First-principles data

Ru adatom on free-standing single-layer 1H-MoS₂ under 4% biaxial tensile strain, with one S vacancy in the top face and one in the bottom face as close as possible by HSE06+rVV10 on r²SCAN+rVV10 geometries (remark: the same calculation in r2SCAN+rVV10 missed its lab check) -> binding energy (at its deepest site, against the free atom, positive if bound) 5.51 eV, energy relative to the free atom (at the transition state for passing through) -4.81 eV, energy relative to an adatom on the pristine sheet (at its deepest site) -2.75 eV, energy relative to an adatom on the pristine sheet (at the transition state for passing through) -2.04 eV